| Crystal | Case | Functional | Remark | Result |
|---|---|---|---|---|
| clean Si(001)-(2×1) | reaction Ge2H6(g) → Ge2H5* + H* (dissociative adsorption) at neighbouring atoms of two dimers in one row (bare Si and bare Si), slab model with a 2.36 nm² lateral cell | transition-state theory on r²SCAN+rVV10 | this method missed its lab check on barriers | log10 of the rate of crossing the barrier in s⁻¹ (from the gas at 1 Torr, per free site, 600 °C) 3.8; log10 of the rate of crossing the barrier in s⁻¹ (from the gas at 1 Torr, per free site, 800 °C) 3.3; log10 of the rate of crossing the barrier in s⁻¹ (from the gas at 1 Torr, per free site, 1000 °C) 3.0; log10 of the rate constant of crossing the barrier in s⁻¹ (from the adsorbed state, 400 °C) 10.8; log10 of the rate constant of crossing the barrier in s⁻¹ (from the adsorbed state, 600 °C) 11.0; log10 of the rate constant of crossing the barrier in s⁻¹ (from the adsorbed state, 800 °C) 11.1 |
| low quartz (SiO2) | C_Si center, charge 0, atom: Si with 4 O at 1.62 to 1.64 Å, 2.9 Å from the defect | HSE06 ΔSCF on r²SCAN geometries | such values missed their lab check; the frozen core may make Si's shifts 10 to 20% too large | core-level Si 2p binding-energy shift (relative to the perfect crystal) 0.26 eV |
| GaN (wurtzite), Sc content 33.3% of cation sites | cell relaxed to zero stress, single Ga32Sc16N48 SQS, lowest-energy polarization inversion path found with no imposed uniformity, 48 f.u. | r²SCAN+rVV10 | not checked against measurements | switching barrier 88.1 meV per formula unit |
| atomic N adsorbed on fluorinated monoclinic HfO2(-111), with 18.3 F per nm² | coverage of 0.76 nm⁻² | RPBE-D3//r²SCAN+rVV10 | not checked against measurements; the surface is metastable, as it has a lower form; a bond of the surface opens | adsorption energy (negative if bound) -1.19 eV; adsorption energy (against half a free N2 molecule) 3.87 eV |